NbS2 (niobium(IV) sulfide) in #166 by r²SCAN+D3(BJ) → cell volume per atom 20 Å³ per atom
Hg5CdS2Se4 in #1 by Stillinger-Weber (force field) → lowest optical phonon frequency at Γ (imaginary shown as negative) 51.59 cm⁻¹
Mo3TaNb2 in #99 by PET-OMat-S (machine-learned potential) → lowest optical phonon frequency at Γ (imaginary shown as negative) 74.17 cm⁻¹
GaS (gallium monosulfide) in #58, ε_[100] = -1%, uniaxial by DFT (PBEsol) → energy difference ΔE with respect to the unstrained lattice -0.010 meV atom⁻¹, uniaxial stress (+ tensile, − compressive) 0.007 GPa
Zr4CN2O in #10 by r2SCAN meta-GGA → cell volume per atom 12 Å³ per atom
LuYB2 in #2 by r²SCAN+D3(BJ) → cell volume per atom 17 Å³ per atom
Al10TiW in #149 by HSE06 hybrid DFT → theoretical E_g 0.0 eV
In2Li2S3Se in #5 by DFT (PBEsol) → formation energy per atom -0.9 eV/atom